First-principles data

Within HSE06, a (11-20)-oriented surface of NiTeS2 (R-3m, #166) (slab thickness = 6.8 Å) (remark: doubtful: it includes the strain energy of another functional's geometry) is found to have a surface energy of 0.30 J/m².

Within HSE06, a (100)-oriented surface of Cd2ZnS3 (Pmn2_1, #31) (slab thickness = 8.0 Å) is found to have a surface energy of 0.39 J/m².

HgP2 (P6_3/mmc, #194) was studied in PBEsol, where its elastic constant C33 equals 24.17 GPa, its elastic constant C44 equals 5.89 GPa and its Poisson's ratio (Hill average) equals 0.257.

MgTa2N4 (Cmcm, #63) was studied in HSE06, where its calculated widest gap near the Fermi level equals 1.333 eV and its calculated gap between filled and empty levels equals 1.333 eV.

Within r2SCAN, a neutral tin vacancy defect (v_Sn) in Y5Rh2Sn (Fmmm, #69) (32-atom supercell, referenced to the pure elements) is found to have a formation energy of 2.75 eV.

Within r2SCAN, a boron atom occupying a carbon lattice site (B_C) (site 2 of 3) in Nb8C3N5 (Amm2, #38) (1 out of 6) is found to have a density of states within about 0.4 eV of the Fermi level of 0.466 states/eV per atom.

PbRu2O6 (P-31m, #162) was studied in PBEsol, where its formation energy equals -1.06 eV per atom.

The (001) surface of SrAg2AlSe4 (I222) (3.9 Å film) was studied in r2SCAN, where its density of states within about 0.2 eV of the Fermi level equals 0.700 states/eV per atom.

Within r2SCAN, Mg2YAu (F-43m, #216) (remark: doubtful: the k-mesh, or the interpolation on it, may be too coarse) is found to have a density of states within about 0.4 eV of the Fermi level of 0.458 states/eV per atom.

A magnesium atom occupying a gallium lattice site (Mg_Ga) in Mo2GaC MAX phase (P6_3/mmc, #194) (1 out of 8) was studied in PBEsol, where its substitution energy equals 0.52 eV.

Within vdW-DF-cx, a magnesium atom occupying a zinc lattice site (Mg_Zn) in Sr2Ag3Zn (Fmmm, #69) (1 out of 6) is found to have a density of states within about 0.4 eV of the Fermi level of 0.505 states/eV per atom.

A two-dimensional (2D) nanosheet of BiTeSe4 (P2/m, #10) (number of layers: 4) was studied in rVV10, where its density of states within about 0.2 eV of the Fermi level equals 0.566 states/eV per atom.

Within HSE12s, V3Mo3Si2 (R32, #155) is found to have a density of states within about 0.2 eV of the Fermi level of 0.321 states/eV per atom.

MnAu6CdAg (Cm, #8) was studied in PBEsol, where its magnetic moment equals 0.46 μB per atom.

The (001) surface of SrCu2In5 (C2/m) (12.1 Å film) was studied in BEEF-vdW (remark: doubtful: it includes the strain energy of another functional's geometry), where its surface energy equals 0.54 J/m².

A (100)-oriented surface of PdNiGeSi (Pmn2_1, #31) (slab thickness = 6.7 Å) was studied in r2SCAN, where its density of states within about 0.2 eV of the Fermi level equals 0.395 states/eV per atom.